{"formula": "monoclinic potassium copper niobium selenide KCu2NbSe4", "sg": "#6", "case": "Cd incorporated on the Cu sublattice (site 2 of 2), 1 in 8", "xc": "HSE06", "lattice constant a [Å]": 5.857, "lattice constant b [Å]": 7.888, "lattice constant c [Å]": 10.15, "mean distance from the doped site to its 4 nearest neighbours [Å]": 2.655, "change in volume per atom [%]": 3.230}
{"formula": "orthorhombic strontium metasilicate", "sg": "#33", "xc": "HSE06", "lattice constant a [Å]": 6.466, "lattice constant b [Å]": 11.28, "lattice constant c [Å]": 4.704}